Computed values

At the PBE0-D3(BJ)/SMD//B3LYP-D4 with no outer waters level, the addition of one C6H12NO4⁻ ligand to [Cu(H2O)4]⁺ in water to form neutral [Cu(C6H12NO4)(H2O)] with loss of 3 H2O (ligand, in any protonation state: bicinate) (remark: the same calculation in ωB97M-V/SMD missed its lab check; the method's mean absolute error on like measurements is 8.8 log units) shows a log10 of the stability constant at 25 °C of 10.9.

According to hybrid DFT (HSE06), O interstitial in an amorphous In-Ga mixed oxide (In:Ga = 2:1 by moles of metal) (at a site where it rests at charge 0 as a peroxide ion, with O bonded to Ga at 1.98 Å, In at 2.30 Å, In at 2.32 Å, and O bonded to Ga at 2.13 Å, In at 2.13 Å) (remark: a learned potential made the glass; not checked against measurements, and a related check on crystals missed; a single hole may be bound too weakly; one site in one model) has a defect correlation energy U_eff of -0.98 eV.

According to r2SCAN ΔSCF on r2SCAN+rVV10 geometries, a Cl atom (bonded to Si of the surface) of reacted MoOCl4 (split into Cl3MoO (on O) and Cl (on Si)) on amorphous SiO2 with 4.1 F atoms/nm² (at a coverage of 0.69/nm²) (remark: not checked against measurements; one small patch, and a learned potential made the glass; the surface is metastable, as it has a lower form; other products may be lower) has a Cl 2p3/2 core-level shift with respect to Mo-bound Cl in gaseous MoOCl4 of 0.26 eV, a Cl 2p3/2 binding-energy shift excluding final-state relaxation, relative to Cl bound to Mo in gaseous MoOCl4 of 0.29 eV and an electronic relaxation part of the chlorine 2p3/2 XPS shift, referenced to Cl attached to Mo in MoOCl4 vapour of -0.03 eV.

According to a collision-limit estimate on r2SCAN-D4//PBE0-D3(BJ), the gas-phase reaction GeMe2 → GeMe + Me (remark: not checked against measurements; a structure keeps a stray imaginary mode) has a log10 of an upper bound on the high-pressure rate constant in s⁻¹ at 200 °C of -9.9, a log10 of an upper bound on the high-pressure rate constant in s⁻¹ at 300 °C of -5.1 and a log10 of an upper bound on the high-pressure rate constant in s⁻¹ at 400 °C of -1.7.